First-principles data

Task: estimate the BLYP result for Cd_i⁰ in orthorhombic BaCaCdSb2 (space group Cmc2_1, No. 36) (30-atom cell, from the pure elements) (remark: doubtful: it includes the strain energy of another functional's geometry).
Answer: formation energy 1.54 eV

Task: estimate the DFT (PBEsol) result for Pt_Ge⁰ (site 1 of 2) in triclinic platinum digermanide (space group P-1, No. 2) (36-atom cell, Ge-rich).
Answer: formation energy 2.17 eV

Task: estimate the optPBE-vdW result for a neutral La vacancy (12-fold site) in La6RhSn2 (space group P31m) (27-atom cell, from the pure elements) (remark: doubtful: it includes the strain energy of another functional's geometry).
Answer: formation energy 1.21 eV

Q: What does r2SCAN meta-GGA give for V_Te⁰ (site 5 of 5) in a sheet of Sb4STe5 (20-atom cell, from the pure elements)?
A: The formation energy is 1.32 eV.

Q: What does r2SCAN+SOC give for a neutral Bi-on-Sc antisite (site 2 of 3) in Sc5BiTe4 (space group Immm) (30-atom cell, from the pure elements) (remark: doubtful: it includes the strain energy of another functional's geometry)?
A: The formation energy is 2.90 eV.

Q: What does r2SCAN meta-GGA give for V_Ti⁰ (14-fold site) in orthorhombic Ti3Fe (space group Cmcm, No. 63) (24-atom cell, Fe-rich)?
A: The formation energy is 2.66 eV.

Q: What does PET-OMat-S (machine-learned potential) give for V_Ti⁰ in a sheet of Ti2ZrMoSe8 (24-atom cell, from the pure elements)?
A: The formation energy is 4.53 eV.

Task: estimate the DFT (PBEsol) result for V_Ag⁰ in orthorhombic TiMo5IrAg (space group Pmm2, No. 25) (32-atom cell, from the pure elements).
Answer: formation energy 1.68 eV